{"formula": "reaction Ir(EtCp)(CO)2* → Ir(cyclo[C(CHCH3)CHCHCHCH])(CO)2* + H* on Ir(111) precovered with 5.6 CO per nm²", "case": "periodic surface cell of 1.61 square nanometres", "xc": "harmonic transition-state theory on RPBE//rev-vdW-DF2", "remark": "may be too fast, as any rise to the separated fragments isn't counted; the reactant is unbound in this method, so this means little", "log10 of the rate constant of the forward reaction in s⁻¹ at 200 °C": -1.1, "log10 of the rate constant of the forward reaction in s⁻¹ at 300 °C": 1.2, "log10 of the rate constant of the forward reaction in s⁻¹ at 400 °C": 2.9}
{"formula": "reaction MoHCp(CO)3* → MoHCp(CO)2* + CO* on Mo(110) precovered with 9.1 NH per nm²", "case": "periodic surface cell of 1.75 square nanometres", "xc": "harmonic transition-state theory on r2SCAN+rVV10//rev-vdW-DF2", "remark": "the same calculation in rev-vdW-DF2 missed its lab check on clean surfaces' barriers; an adsorbed state may be short-lived; it may split as it lands; the layer has a lower arrangement that the search missed; may be too fast, as any rise to the separated fragments isn't counted", "log10 of the rate constant of the forward reaction in s⁻¹ at 200 °C": 9.8, "log10 of the rate constant of the forward reaction in s⁻¹ at 300 °C": 10.4, "log10 of the rate constant of the forward reaction in s⁻¹ at 400 °C": 10.8}
{"formula": "the reaction Ru(cyclo[C(CHCH3)CHCHCHCH])(EtCp)* → Ru(EtCp)* + cyclo[C(CHCH3)CHCHCHCH]* on Ru(10-11)", "xc": "harmonic transition-state theory on r2SCAN+rVV10//rev-vdW-DF2", "remark": "the same calculation in rev-vdW-DF2 missed its lab check on barriers; an adsorbate's ring lies on the surface, and has nearly left its metal; close to its periodic image, so may depend on the cell's size; no saddle, and the path may rise further", "log10 of the rate constant of the forward reaction in s⁻¹ at 200 °C": -0.6, "log10 of the rate constant of the forward reaction in s⁻¹ at 300 °C": 1.9, "log10 of the rate constant of the forward reaction in s⁻¹ at 400 °C": 3.7}
{"formula": "adsorbed-state conversion of Hf(NH₃)Br into Hf(HBr)(NH₂) on (100)-oriented HfN with hafnium/nitrogen surface termination", "xc": "harmonic transition-state theory on r2SCAN+rVV10//rev-vdW-DF2", "remark": "the same calculation in rev-vdW-DF2 missed its lab check on barriers; the path's real top is probably higher; only an estimate, as no saddle converged; a reactant or product has no intact minimum", "log10 of the rate constant of the forward reaction in s⁻¹ at 200 °C": -5.1, "log10 of the rate constant of the forward reaction in s⁻¹ at 300 °C": -2.0, "log10 of the rate constant of the forward reaction in s⁻¹ at 400 °C": 0.2}
{"formula": "the reaction HCO* → CH* + O* on Rh(100)", "xc": "harmonic transition-state theory on RPBE//rev-vdW-DF2", "log10 of the rate constant of the forward reaction in s⁻¹ at 200 °C": 2.1, "log10 of the rate constant of the forward reaction in s⁻¹ at 300 °C": 4.0, "log10 of the rate constant of the forward reaction in s⁻¹ at 400 °C": 5.4, "log10 of the backward rate constant in site⁻¹ s⁻¹ at 300 °C and unit coverages": 1.9}
{"formula": "cleavage of Si₂Cl₆* to 2 SiCl₃* on Si-terminated tetragonal MoSi₂(112) at 9.7 nm⁻² O precoverage", "case": "periodic surface cell of 1.24 square nanometres", "xc": "harmonic transition-state theory on rev-vdW-DF2", "remark": "this method missed its lab check on clean surfaces' barriers; the surface itself rearranges; the layer rearranges into a lower form than its reference; counts from the reactant's rearranged layer; the top may be too high, as its layer is in a higher form than the reactant's; the search may have missed a lower arrangement of the layer; may include a further rebuilding of the surface; a lower path may have been missed; only an estimate, as no saddle converged; may be too fast, as any rise to the separated fragments isn't counted", "log10 of the rate constant of the forward reaction in s⁻¹ at 200 °C": -9.5, "log10 of the rate constant of the forward reaction in s⁻¹ at 300 °C": -5.8, "log10 of the rate constant of the forward reaction in s⁻¹ at 400 °C": -3.1}
{"formula": "the reaction CH2C(N)NC* → CH2CN* + CN* on Al/Ru-terminated RuAl(110)", "xc": "harmonic transition-state theory on RPBE//rev-vdW-DF2", "log10 of the rate constant of the forward reaction in s⁻¹ at 200 °C": 5.7, "log10 of the rate constant of the forward reaction in s⁻¹ at 300 °C": 7.3, "log10 of the rate constant of the forward reaction in s⁻¹ at 400 °C": 8.4, "log10 of the backward rate constant in site⁻¹ s⁻¹ at 300 °C and unit coverages": 6.1}
{"formula": "reaction cyclo[CH2CH2CH2CHCH2CH2CHCH]* → cod* + H* on Al/Cu-terminated θ-CuAl2(101)", "case": "cod: 1,5-cyclooctadiene", "xc": "harmonic transition-state theory on optB88-vdW//rev-vdW-DF2", "remark": "the same calculation in rev-vdW-DF2 missed its lab check on barriers; the barrier may be too low, as DFT didn't follow the whole path", "log10 of the rate constant of the forward reaction in s⁻¹ at 200 °C": 0.0, "log10 of the rate constant of the forward reaction in s⁻¹ at 300 °C": 2.3, "log10 of the rate constant of the forward reaction in s⁻¹ at 400 °C": 3.9, "log10 of the backward rate constant in site⁻¹ s⁻¹ at 300 °C and unit coverages": 5.4}
{"formula": "CH₃C(CH₃)NCHCH₂_ads → CH₃C(CH₃)NCHCH_ads + H_ads on aluminum-terminated Ni₂Al₃(10-11)", "xc": "harmonic transition-state theory on rev-vdW-DF2", "remark": "this method missed its lab check on barriers", "log10 of the rate constant of the forward reaction in s⁻¹ at 200 °C": 1.3, "log10 of the rate constant of the forward reaction in s⁻¹ at 300 °C": 3.4, "log10 of the rate constant of the forward reaction in s⁻¹ at 400 °C": 4.9, "log10 of the backward rate constant in site⁻¹ s⁻¹ at 300 °C and unit coverages": 4.3, "log10 of the reaction probability per incident gas molecule at 300 °C": 0.0}
{"formula": "elementary step AlH₃F* → AlH₂F* + H* on D0₂₃-type ZrAl₃(110) with Al termination", "xc": "harmonic transition-state theory on r2SCAN+rVV10//rev-vdW-DF2", "remark": "the same calculation in rev-vdW-DF2 missed its lab check on barriers; the saddle is mainly another motion than the bond's breaking", "log10 of the rate constant of the forward reaction in s⁻¹ at 200 °C": 12.3, "log10 of the rate constant of the forward reaction in s⁻¹ at 300 °C": 12.4, "log10 of the rate constant of the forward reaction in s⁻¹ at 400 °C": 12.5, "log10 of the backward rate constant in site⁻¹ s⁻¹ at 300 °C and unit coverages": 9.3}
{"formula": "MoI₃_ads → MoI₂_ads + I_ads on silicon-terminated Mo₅Si₃(110)", "xc": "harmonic transition-state theory on RPBE//rev-vdW-DF2", "remark": "close to its periodic image, so may depend on the cell's size; the barrier may be too low, as DFT didn't follow the whole path", "log10 of the rate constant of the forward reaction in s⁻¹ at 200 °C": 8.1, "log10 of the rate constant of the forward reaction in s⁻¹ at 300 °C": 8.8, "log10 of the rate constant of the forward reaction in s⁻¹ at 400 °C": 9.3, "log10 of the backward rate constant in site⁻¹ s⁻¹ at 300 °C and unit coverages": 5.9}
{"formula": "the reaction Al(CH3CH(CH2)CH3)2* + Ni(tmeda)Cl2* → Al(CH3CH(CH2)CH3)2Cl* + Ni(tmeda)Cl* on Al-terminated NiAl(100)", "case": "tmeda: tetramethylethylenediamine", "xc": "harmonic transition-state theory on optB88-vdW//rev-vdW-DF2", "remark": "the same calculation in rev-vdW-DF2 missed its lab check on barriers; the saddle has no imaginary mode on a rigid slab; the barrier may be far too high, as the path may not begin at the reactant's lowest pose", "log10 of the forward rate coefficient in s⁻¹ per surface site at 200 °C, for unit coverages of the reactants": 4.3, "log10 of the forward rate coefficient in s⁻¹ per surface site at 300 °C, for unit coverages of the reactants": 6.1, "log10 of the forward rate coefficient in s⁻¹ per surface site at 400 °C, for unit coverages of the reactants": 7.3, "log10 of the backward rate constant in site⁻¹ s⁻¹ at 300 °C and unit coverages": 4.6}
{"formula": "formation of surface-bound ethylcyclopentadienyl and SiCl from adsorbed cyclo[C(CH₂CH₃)(SiCl)CHCHCHCH] on the mixed Co–Si termination of CoSi₂(110)", "xc": "harmonic transition-state theory on rev-vdW-DF2", "remark": "this method missed its lab check on barriers", "log10 of the rate constant of the forward reaction in s⁻¹ at 200 °C": 6.3, "log10 of the rate constant of the forward reaction in s⁻¹ at 300 °C": 7.6, "log10 of the rate constant of the forward reaction in s⁻¹ at 400 °C": 8.5, "log10 of the backward rate constant in site⁻¹ s⁻¹ at 300 °C and unit coverages": 3.0}